When cobalt monosilicide (CoSi) in P2_13 (B20 structure, (001)[100] shear, other stresses relaxed) is calculated with GGA-PBEsol (remark: the same calculation in r2SCAN missed its lab check), the ideal shear strength (first maximum of the true stress) is 18.0 GPa.